Calculated properties

DD-PBE0 on HSE06 geometries gives the H-Be pair (Hᵢ–Be_Al) in wurtzite AlN [P6₃mc] (charge -1, spin 1/2, about Cs symmetry, nucleus: Al with 4 N at 1.90 to 1.92 Å and 1 H at 2.05 Å, 2.05 Å from the atom with the most spin) (remark: this charge is never the stable one; the sign means little, as η is near 1) a quadrupole coupling constant CQ(²⁷Al) of -1.83 MHz.
r2SCAN+rVV10 predicts that the band of the rock of CH3 bonded to N (mixed with the antisymmetric N-C stretch of CH3 bonded to N; the 2nd highest in wavenumber of 3 such; 8 modes per cell) at the reacting site before the step O-Mo(NMe2)3* → O-MoH(NMe2)2* + MeN=CH2 (earlier: Mo(NMe2)4 binds at O-H and loses NMe2 as HNMe2) on α-cristobalite SiO₂(101) slab bearing 4.9 single silanols (≡Si-OH) per square nanometer of surface (simulation cell of 1.6 nm²) (remark: such values missed their lab check in r2SCAN+rVV10) has a minimum harmonic wavenumber among the band's modes of 1045 cm-1, a maximum harmonic wavenumber among the band's modes of 1144 cm-1, a harmonic vibrational wavenumber for light polarised along the surface normal of 1059 cm-1 and a harmonic frequency for in-plane polarization of 1068 cm-1.
PBEsol on HSE06 geometries predicts that Ni in an interstitial position in corundum (Al₂O₃) (charge +2, spin 1, about S6 symmetry, nucleus: O with 4 Al at 1.85 to 1.99 Å, 4.62 Å from the atom with the most spin, mean of 6 alike) has an isotropic hyperfine parameter a for ¹⁷O of -0.82 MHz, a ¹⁷O anisotropic HFCC A_aniso (A∥ = A_iso + 2A_aniso) of -0.38 MHz, a ¹⁷O NQCC of 2.26 MHz and a spin-up minus spin-down electron count in the atom's Voronoi cell of 0.004 electrons.
HISS + one-dimensional multiphonon theory with HSE06 coupling predicts that an oxygen divacancy (Vac_O–Vac_O) in monoclinic HfO₂ [P2₁/c] (O sites with 4 Hf ligands, mean bond length 2.20 Å, and 3 Hf ligands, mean bond length 2.08 Å, net spin moment 0 μB when the charge is +2 and 1 μB when it is +1, metastable geometry at charge +2) (remark: the pair isn't bound at some charges; other routes probably dominate; depends on where the coupling is taken; such values missed their lab check badly, and real capture can be far faster) has an electron capture cross section by direct multiphonon emission at 300 K for the defect in charge state +2 of 8.5e-20 cm².
RPBE on r2SCAN geometries predicts that Co on Pt's site in PtAl2 [Fm-3m] (rich limits set by the pure elements or spontaneous vacancies, ignoring other compounds) (remark: not checked against measurements) has a solution energy of Co under Pt-rich conditions, relative to bulk Co of 1.90 eV and a solution energy of Co under Al-rich conditions, relative to bulk Co of -0.74 eV.
DFT (r2SCAN) predicts that Ru1 Si1 [Pm3̄m] (compression ∥ [110], all other σij = 0) (remark: run without spin, though a magnetic state lies lower at the highest stress; past the first instability in r2SCAN) has a σ_true (compression positive) at compressive strain ε = 10% of 37.8 GPa, a σ_true (compression positive) at compressive strain ε = 12% of 42.3 GPa, a σ_true (compression positive) at compressive strain ε = 12.9% of 42.5 GPa, a σ_true (compression positive) at compressive strain ε = 14% of 42.2 GPa and a σ_true (compression positive) at compressive strain ε = 16% of 38.2 GPa.
PBEsol ΔSCF on HSE06 geometries gives a Si atom (bonded to 4 O at 1.58 to 1.69 Å; 3.2 Å from the defect's centre; 1.0 Å into the amorphous SiO2 from the interface) at an O vacancy with added Cl (charge +3; 0.5 Å into the amorphous SiO2 from the interface) in a stack of orthorhombic Hf0.5Zr0.5O2(100) on amorphous SiO2 (remark: atoms' shifts narrowly missed their lab check; one small model of the interface; the alloy is an ordered stand-in; the frozen core made Si's shifts 12% too large in test molecules) a Si 2p BE shift vs. the same atom without the defect of 1.10 eV, an initial-state contribution to the Si 2p core-level shift relative to the same atom without the defect of 1.11 eV and a final-state component of the Si 2p CLS vs. the same atom in the defect-free cell of -0.01 eV.
DFT (r2SCAN) gives a Sb atom occupying a Ti lattice site in N1 Ti1 [Fm3̄m] (remark: not checked against measurements) a defect formation energy of dissolved Sb, chemical potentials fixed by bulk Sb and bulk Ti of 8.43 eV.
DFT (r2SCAN) predicts that an O atom (bonded to 4 In; 2.68 Å from the defect) at interstitial H (charge -1; as H on metal; nearest metals In at 1.9 Å, In at 2.0 Å, In at 2.7 Å, In at 2.9 Å and In at 3.5 Å) in amorphous In-Ga-Zn oxide (In:Ga:Zn = 4:1:1) (remark: such values missed their lab check; a learned potential made the glass; usually not the lowest form at this charge) has a ¹⁷O quadrupolar coupling constant C_Q of -2.78 MHz and an electric-field-gradient (EFG) asymmetry η of 0.68.
DFT (r2SCAN) gives substitutional Mo on the Cu sublattice at the (211) twin boundary in θ-CuAl₂ (area per solute atom of 0.74 nm²) (remark: not checked against measurements; may depend strongly on the coverage) a ΔW_sep per solute atom (Rice-Wang), solute at the most stable site of either fracture surface, negative for embrittlement of 0.07 eV, a ΔW_sep per unit area with the solute on its preferred fracture surface, at the most stable site of 0.02 J/m^2 and a ΔE_seg,surf vs substitutional site in bulk CuAl₂, most stable site on either fracture surface, negative if bound of -0.72 eV.
optB86b-vdW on r2SCAN geometries predicts that In in solid solution in Al3 Ni2 [P3̄m1] (chemical potentials bounded by the elemental phases or spontaneous vacancy formation, competing compounds not considered) (remark: the same calculation in r2SCAN missed its lab check; this route is in doubt) has an equilibrium Ea for Ni-vacancy-assisted diffusion from the ground-state site, Ni-rich of 6.42 eV, an activation energy for Al-vacancy-mediated diffusion at equilibrium under Ni-rich conditions, referenced to the most stable site of 2.48 eV, an activation energy for Ni-vacancy-mediated diffusion at equilibrium under Al-rich conditions, referenced to the most stable site of 2.30 eV and an equilibrium Ea for Al-vacancy-assisted diffusion from the ground-state site, Al-rich of 3.51 eV.
r2SCAN+rVV10 predicts that one Kr atom in amorphous Zr2Al2O7 (at one cell's bottleneck, in a ring of 2 Al, 3 Zr and 5 O atoms, centred 1.44 Å from the nearest atom of the undisturbed glass, closest contact Kr to O 2.47 Å, at the transition state) (remark: a learned potential made the glass; bonds of the glass change; a lower path may be missing) has an atoms-in-molecules (AIM) charge on krypton of 0.01 e, a maximum host-atom displacement of 1.23 Å and a glass deformation energy E_def of 4.14 eV.
DFT (r2SCAN) gives an O atom (bonded to 1 In and 3 Zn; 2.54 Å from the defect) at interstitial H (charge -1; as H on metal; nearest metals In at 1.9 Å, Zn at 2.0 Å, In at 2.2 Å, In at 3.2 Å and In at 3.2 Å) in In-Zn-O in the amorphous phase (In:Zn at. ratio 1:2) (remark: such values missed their lab check; a learned potential made the glass; usually not the lowest form at this charge) a ¹⁷O quadrupolar coupling constant C_Q of -2.87 MHz and an electric-field-gradient (EFG) asymmetry η of 0.54.
DFT (r2SCAN) predicts that an In atom (neighbours O at 2.08, 2.13, 2.16, 2.17 and 2.19 Å; nearest metal Ga at 3.07 Å; 2.22 Å from the defect) at an O vacancy with one H 3.3 Å away (charge 0; as H on metal; the missing O was bonded to 1 In, 1 Ga and 1 Zn; the metals nearest to the vacant site are In at 1.7 Å, Zn at 2.1 Å, In at 2.2 Å, Ga at 3.4 Å and In at 3.5 Å) in a-InGaZnO (In:Ga:Zn = 2:1:2) (remark: not checked against measurements; a learned potential made the glass; this method's Ga and In couplings were 30 to 70% too small in two measured radicals; the isotropic part lacks core polarization; this form is never the stable one in HSE06) has an isotropic ¹¹⁵In HFCC of 325 MHz, a weakest principal hyperfine coupling to the indium-115 nucleus of 300 MHz, a ¹¹⁵In HFCC (intermediate-magnitude principal component) of 301 MHz and a ¹¹⁵In hyperfine interaction along the principal axis of strongest coupling of 372 MHz.
transition-state theory with Eckart tunneling on CCSD(T)//ωB97X-D3(BJ) gives the gas-phase protolysis SiH3OCH3 + H2 → SiH4 + CH3OH (remark: the same calculation in ωB97M-V missed its lab check on rates) a log₁₀ of the rate coefficient in cm³ molecule⁻¹ s⁻¹ at 100 °C in the high-pressure limit of -42.6, a log₁₀ of the rate coefficient in cm³ molecule⁻¹ s⁻¹ at 200 °C in the high-pressure limit of -36.2, a log₁₀ of the rate coefficient in cm³ molecule⁻¹ s⁻¹ at 300 °C in the high-pressure limit of -31.9 and a log₁₀ of the rate coefficient in cm³ molecule⁻¹ s⁻¹ at 400 °C in the high-pressure limit of -28.9.
harmonic transition-state theory on RPBE//rev-vdW-DF2 gives the reaction Mo((CH3)3CN)2(N(CH3)2)2* → Mo((CH3)3CN)(N(CH3)2)2* + (CH3)3CN* on Si-terminated tetragonal MoSi2(112) precovered with 3.6 I per nm² (A = 1.65 nm²) (remark: the surface itself rearranges; may be too fast, as any rise to the separated fragments isn't counted) a log10(reaction probability per collision from the gas) at 300 °C, site blocking by the layer ignored of -49.7.
LAK on r2SCAN geometries gives an O atom (bonded to 3 In and 1 Zn; 3.12 Å from the defect) at interstitial H (charge +1; as a hydroxyl; nearest metals Zn at 2.5 Å, In at 2.6 Å, Zn at 2.7 Å, Ga at 2.9 Å and Zn at 2.9 Å) in a-InGaZnO (In:Ga:Zn = 2:1:1) (remark: such values missed their lab check; a learned potential made the glass; includes a lasting rearrangement of the glass) a ¹⁷O quadrupolar coupling constant C_Q of 2.53 MHz.
r2SCAN molecular dynamics gives one impact of a neutral 25 eV Xe atom on Cl-terminated Si(100)-(2×1) (one Cl per dimer atom) (normal incidence, aimed 0.1 Å from the highest Si atom, on a line passing 0.75 Å from an Cl 1.9 Å above the top and 0.10 Å from an Si at the top, slab at 0 K, depths below the host's highest atom, negative above it) (remark: one trajectory, not a mean) a ΔE_pot(t = 1.3 fs) of -0.02 eV, a ΔE_pot(t = 11.6 fs) of 0.04 eV, a ΔE_pot(t = 22.3 fs) of 0.64 eV, a ΔE_pot(t = 33.4 fs) of 3.56 eV, a ΔE_pot(t = 43.4 fs) of 6.42 eV and a ΔE_pot(t = 46.2 fs) of 6.26 eV.
DFT-PBEsol gives an anatase TiO₂ supercell of 24 formula units with 2 Ti replaced by Ga and 1 O vacancy (lowest-energy configuration found, relaxed to zero stress, space group P2/m, parent anatase axes with a ≤ b) (remark: not checked against measurements; an anion lies between two sites, so this means little; its symmetry isn't settled; includes local shifts around the defects) a P_ion (formal charges) of 0.0 μC cm⁻².
LAK ΔSCF on r2SCAN geometries gives an added Al atom (bonded to 2 O at 1.71 to 1.84 Å and 2 N at 1.90 to 1.91 Å; 1.0 Å outside the electrode's outer plane) at Al on Ti's site (1.0 Å outside the electrode's outer plane) in a stack of monoclinic ZrO2(010) between TiN(001) electrodes with 5.5 more O per nm² (remark: atoms' shifts narrowly missed their lab check; one small model of the interface; atoms move off their sites; the oxide's binding energies are probably too high) an Al 2p XPS peak position in binding energy (EF = 0, calibrated to one measured peak) of 73.87 eV.
r2SCAN+rVV10//rev-vdW-DF2 gives the reaction Al(CH3)2Cl* → Al(CH3)Cl* + CH3* on Al-terminated γ-TiAl(110) precovered with 17.5 F per nm² (A = 1.37 nm²) (remark: the same calculation in rev-vdW-DF2 missed its lab check on clean surfaces' barriers; the surface itself rearranges; the layer has a lower arrangement that the search missed; the barrier may be too high, as the path starts above the reactants' lowest state; the search may have missed a lower arrangement of the layer; may include a further rebuilding of the surface; DFT didn't follow the whole path; the slab's lower magnetic state isn't used) an intrinsic activation energy of the surface step, from the adsorbed reactant of 1.17 eV.
HSE06 on r2SCAN geometries gives interstitially incorporated Ni in amorphous Ta₃N₅ (EF = E_CBM − Eg/2) (remark: not checked against measurements; a learned potential made the glass) a ground-state charge state of 2 e.
DFT (r2SCAN) predicts that GaP:Cd (F-43m, N_Cd = 3.9×10²⁰ cm⁻³, 1.56% of Ga sites) (neutral dopants on a regular lattice, r2SCAN cell of the dopant-free crystal, SOC off) (remark: not checked against measurements) has a rigid-band EV − EF of the undoped host at the same hole density of 0.137 eV and a density of states at EF with the host bands unperturbed and EF shifted to give the same hole concentration of 4.3e+21 per eV per cm³.
RPBE ΔSCF on r2SCAN+rVV10 geometries predicts that a C atom (in C2H6N; bonded to 3 H and N; one of 2 alike) of reacted Sn(NMe2)4 (split into C6H18N3Sn (on Cu) and C2H6N (on Cu)) on bare Cu(100) (coverage 0.99 per nm²) (remark: not checked against measurements; other products may be lower) has a vacuum-referenced C 1s binding-energy shift (using the adsorbate-free surface work function) relative to C bonded to 3 H and N in gaseous Sn(NMe2)4 of -1.71 eV.
DFT-PBEsol gives the 16-formula-unit anatase TiO₂ cell containing 1 substitutional Sc_Ti and 1 interstitial Li_i (best (lowest-energy) configuration found, stress-free, Pmm2, ideal anatase a- and b-axes with a ≤ b, single domain at 0 K, constant-strain (clamped)) (remark: the same calculation in r2SCAN+rVV10 missed its lab check) a mean static relative permittivity of 77.3, a static relative permittivity along the a axis of 113, a static permittivity εb of 91.2 and a c-axis static dielectric constant of 28.1.
DFT (r2SCAN) predicts that an O atom (bonded to 1 In, 1 Ga and 1 Zn at 1.84 to 2.07 Å) in a-InGaZnO (In:Ga:Zn = 3:2:1) (pristine, quenched model 6) (remark: such values missed their lab check; a learned potential made the glass) has a ¹⁷O quadrupolar coupling constant C_Q of 3.79 MHz and an electric-field-gradient (EFG) asymmetry η of 0.84.
RPBE at r2SCAN's lattice predicts that interstitial H next to interstitial H in rhombohedral LaAlO3 [R-3c] (charge 0, Ci symmetry, local vibrational mode: the 3rd highest of 5, mainly a rattling of the whole H2 molecule) has a harmonic vibrational wavenumber of 1385 cm-1.
LAK with a full core hole on r2SCAN geometries gives an O atom (neighbours Zn at 1.87 Å (which has 4 O), Ga at 1.92 Å (6 O), In at 2.03 Å (6 O)) in amorphous In-Ga-Zn oxide (In:Ga:Zn = 3:1:1) (defect-free, quenched sample 8, 1 eV broadening, energy scale calibrated to ZnO's measured peak) (remark: not checked against measurements; a learned potential made the glass) a peak absorption cross section at the oxygen K edge (1st peak out of 4) of 0.88 Mb, an O K-edge absorption cross section at the 2nd of 4 peaks of 0.77 Mb, an O K-edge XANES intensity at the top of peak 3 of 4 (as a cross section) of 0.79 Mb and a photoabsorption cross-section σ at O K-edge peak 4 of 4 of 0.84 Mb.
DFT (r2SCAN) gives an In atom (bonded to 5 O; to 6 O without the defect; 3.45 Å from the defect) at an O vacancy holding one H (charge -1; as H on metal; the missing O was bonded to 2 In and 1 Ga; nearest metals Ga at 1.8 Å, In at 2.0 Å, In at 2.4 Å, In at 3.4 Å and In at 3.5 Å) in In-Ga-O in the amorphous phase (In:Ga at. ratio 2:1) (remark: such values missed their lab check, which had only other elements; a learned potential made the glass; it may ionize in a larger cell; metals trap two of the electrons, and in HSE06 such forms are almost never as stable as charge +1; includes a lasting rearrangement of the glass) an indium-115 quadrupolar coupling C_Q of -167 MHz and an electric-field-gradient (EFG) asymmetry η of 0.77.
ωB97M-V/SMD//B3LYP-D4 predicts that the first transition state in the aqueous cleavage of the Si-O bond of Si(CH3)(OH)2-OSiH3 (a cluster model of a low-k organosilicate) by acid hydrolysis with H3O⁺ (2 further explicit waters, etchant at 1 mol/L, associative path; at this point: Si-O forms and H transfer) has a Si-O Wiberg bond order (bond to the leaving group) of 0.46, a central Si atomic charge (IAO) of 1.80 e, an intrinsic atomic orbital (IAO) charge of the departing oxygen of -0.84 e and a forming-bond Si–O Wiberg index of 0.23.
LAK on r2SCAN geometries gives an O atom (bonded to 3 Zn; to 4 Zn without the defect; 2.97 Å from the defect) at an O vacancy holding two H (charge 0; as two H on metals; the missing O was bonded to 4 Zn; nearest metals Zn at 1.7 Å, Zn at 2.0 Å, Zn at 2.1 Å, Zn at 2.6 Å and In at 3.1 Å) in In-Zn-O in the amorphous phase (In:Zn at. ratio 1:5) (remark: such values missed their lab check; a learned potential made the glass) a ¹⁷O quadrupolar coupling constant C_Q of 3.24 MHz.
binary-encounter-Bethe (BEB) theory on Hartree-Fock orbitals with an ωB97M-V threshold gives gaseous Fe(CO)3(thf) (name: tricarbonyl(tetrahydrofuran)iron) (remark: not checked against measurements) a total electron-impact ionization cross section at 8 eV of 0.321 Å², a total electron-impact ionization cross section at 10 eV of 0.896 Å², a total electron-impact ionization cross section at 12 eV of 1.39 Å², a total electron-impact ionization cross section at 15 eV of 2.23 Å², a total electron-impact ionization cross section at 20 eV of 5.46 Å² and a total electron-impact ionization cross section at 30 eV of 12.0 Å².